## Ca2AgSbS4 (space group Imma), Imma order with 46% unlike pairs
DFT (r2SCAN) results
ΔE relative to the P2/m configuration: -0.245 meV/atom

## ordered PbS₀.₂₅Se₀.₅Te₀.₂₅ (space group Cmmm)
PET-OMAD-S (machine-learned potential) results
ΔE relative to the P2/m configuration: -13.55 meV/atom

## Ni2Co3RuSi4 (space group C2/m)
WC results
remark: doubtful: it includes the strain energy of another functional's geometry
ΔE relative to the P2/m configuration: -11.76 meV/atom

## Rb₂PbHfSe₄ (space group P-1), ordered P-1 structure
B3PW91 results
remark: doubtful: it includes the strain energy of another functional's geometry
ΔE relative to the P2/m configuration: -24.70 meV/atom

## MgPbSn₂Te₄ (space group Cmmm)
PET-OMAD-S (machine-learned potential) results
ΔE relative to the P2/m configuration: -17.09 meV/atom

## BaSrCdLaTe₄ (space group Imma), Imma site ordering, fraction of unlike pairs = 50%
r²SCAN+SOC results
remark: doubtful: it includes the strain energy of another functional's geometry
ΔE relative to the P2/m configuration: 1.258 meV/atom

## Sr₄PSbICl (space group P-1), ordered P-1 structure
SG4 results
remark: doubtful: it includes the strain energy of another functional's geometry
ΔE relative to the P2/m configuration: -4.173 meV/atom

## SrCd₂YTe₄ (space group Cmmm)
r²SCAN-L results
remark: doubtful: it includes the strain energy of another functional's geometry
ΔE relative to the P2/m configuration: -64.24 meV/atom

## CaLaY₂Te₄ (space group Imma), Imma site ordering, fraction of unlike pairs = 46%
optB86b-vdW results
remark: doubtful: it includes the strain energy of another functional's geometry
ΔE relative to the P2/m configuration: -0.025 meV/atom

## Y4SiPTeSe (space group Imma), C2/m order with 50% unlike pairs
hybrid DFT (HSE06) results
remark: doubtful: it includes the strain energy of another functional's geometry
ΔE relative to the P2/m configuration: 2.120 meV/atom

## Ba₄GeTeIBr (space group Imma), Imma site ordering, fraction of unlike pairs = 100%
DFT (PBEsol) results
ΔE relative to the P2/m configuration: 4.835 meV/atom
mh* (harmonic average over directions): 0.488 m_0

## PbSn2HgSe4 (space group Imma), Imma order with 46% unlike pairs
DFT (r2SCAN) results
ΔE relative to the P2/m configuration: -0.052 meV/atom

## LiYI₄ (space group P2₁/m)
DFT (LDA) results
remark: doubtful: it includes the strain energy of another functional's geometry
ΔE relative to the P2/m configuration: 81.58 meV/atom

## ordered CrTa₀.₅Nb₀.₅C₂ (space group Imma), Imma site ordering, fraction of unlike pairs = 62%
optPBE-vdW results
remark: not the ground state; doubtful: it includes the strain energy of another functional's geometry
ΔE relative to the P2/m configuration: 30.56 meV/atom

## TiV2CrN4 (space group Imma), Imma order with 62% unlike pairs
DFT (r2SCAN) results
remark: doubtful: it includes the strain energy of another functional's geometry
ΔE relative to the P2/m configuration: 49.91 meV/atom

## HfZrB (space group P2₁/m), P21/m site ordering, fraction of unlike pairs = 64%
vdW-DF3-opt1 results
remark: doubtful: it includes the strain energy of another functional's geometry
ΔE relative to the P2/m configuration: 1.275 meV/atom

## Mg₃Y₂Lu₂Co₂ (space group C2/m), C2/m site ordering, fraction of unlike pairs = 42%
r²SCAN+rVV10 results
remark: doubtful: it includes the strain energy of another functional's geometry
ΔE relative to the P2/m configuration: -8.179 meV/atom

## ordered CdHf₀.₅Zr₀.₅N₂ (space group Cmmm)
r²SCAN+rVV10+SOC results
remark: doubtful: it includes the strain energy of another functional's geometry
ΔE relative to the P2/m configuration: 215.3 meV/atom

## TaTiNbMo₃ (space group Cm)
PET-MAD-S 1.6 (machine-learned potential) results
ΔE relative to the P2/m configuration: -1.422 meV/atom

## SrMgNiPdSi2 (space group Cm)
MS-PBEl results
remark: doubtful: it includes the strain energy of another functional's geometry
ΔE relative to the P2/m configuration: 12.25 meV/atom

## ZrPtS₄ (space group P2/c)
MACE-MPA-0+D3(BJ) (machine-learned potential) results
ΔE relative to the P2/m configuration: -16.78 meV/atom

## Ca₂LaInS₄ (space group Imma), Imma site ordering, fraction of unlike pairs = 46%
DFT (PBEsol) results
ΔE relative to the P2/m configuration: 0.649 meV/atom

## KRb₂Ag₃O₆ (space group C2/m), C2/m site ordering, fraction of unlike pairs = 67%
vdW-DF-cx results
remark: doubtful: it includes the strain energy of another functional's geometry
ΔE relative to the P2/m configuration: 0.181 meV/atom

## ZrSnPt₂Se₈ (space group P1)
rev-vdW-DF2 results
ΔE relative to the P2/m configuration: -18.65 meV/atom

## ordered Hf₀.₅Ti₀.₅Te₂ (space group P2/c)
HSE06+D3(BJ) results
remark: doubtful: it includes the strain energy of another functional's geometry
ΔE relative to the P2/m configuration: -0.928 meV/atom

## CoPtSe₄ (space group C2/m)
DFT (r2SCAN) results
remark: doubtful: it includes the strain energy of another functional's geometry
ΔE relative to the P2/m configuration: -0.734 meV/atom

## BaSrCaPbSe₄ (space group P1)
AM05 results
remark: doubtful: it includes the strain energy of another functional's geometry
ΔE relative to the P2/m configuration: -7.399 meV/atom

## CaPbSn2Te4 (space group Cmmm)
DFT (r2SCAN) results
ΔE relative to the P2/m configuration: -10.15 meV/atom

## SbTeSe₄ (space group C2)
PET-MAD-S 1.6 (machine-learned potential) results
remark: doubtful: it includes the strain energy of another functional's geometry
ΔE relative to the P2/m configuration: 0.123 meV/atom

## ordered GaSe₀.₅S₀.₅ (space group R3m), R3m site ordering, fraction of unlike pairs = 50%
PBEsol+D3(BJ) results
remark: doubtful: it includes the strain energy of another functional's geometry
ΔE relative to the P2/m configuration: 3.472 meV/atom

## Ba₄TeSI₂ (space group Cmmm)
MACE-MPA-0 (machine-learned potential) results
ΔE relative to the P2/m configuration: 62.52 meV/atom

## HfZr₂PtSe₈ (space group C2/m)
HSE06+D3(BJ) results
remark: doubtful: it includes the strain energy of another functional's geometry
ΔE relative to the P2/m configuration: 39.83 meV/atom